{"formula": "wurtzite AlN", "sg": "P63mc", "case": "Ca on Al's site next to S on N's site, charge +1, spin 1/2, about Cs symmetry, nucleus: Al with 4 N at 1.87 to 1.90 Å, 4.51 Å from the atom with the most spin, mean of 2 alike", "xc": "PBEsol on HSE06 geometries", "remark": "the isotropic part lacks core polarization", "isotropic ²⁷Al HFCC [MHz]": -0.09, "²⁷Al anisotropic hyperfine constant b (A∥ = a + 2b) [MHz]": 1.84}